[TASK] interstitial H near Si3N4-covered polar faces of Al0.25Ga0.75N, 1.4 Å into the amorphous Si3N4 from interface 1, the metal face, (0001), of Al0.25Ga0.75N against Si3N4, bonded to 1 N at charge +1, bonded to 1 Si at charge -1 (remark: one site in one model; the defect moves or rebonds away from this site; the same calculation in HSE06 missed its lab check): transition level above valence band of Al0.25Ga0.75N (+1/-1) = 2.55 eV
[r²SCAN] Ga dangling bond (backed by three N) with added Cl near the interface of Al2O3 on Al0.25Ga0.75N(0001), Ga-face Al0.25Ga0.75N(0001)/Al2O3, interface no. 1, 0.8 Å on the Al0.25Ga0.75N side (remark: one site in one model; one charge is only metastable; a lower structure may be missing; the passivant also bonds to other atoms; the same calculation in HSE06 missed its lab check): transition level above valence band of Al0.25Ga0.75N (+2/0) = -0.44 eV